SiO₂ on a Si(001) substrate, Si dangling bond (backed by three Si, a model of the Pb1 centre) with added O near the interface, 0.7 Å into the Si from interface 2 | HISS (remark: one site in one model; one charge is only metastable; a lower structure may be missing; the passivant also bonds to other atoms; the defect moves or rebonds away from this site; a nearby site is lower; the same calculation in HSE06 missed its lab check) | ε(0/-1) − E_VBM, Si 1.60 eV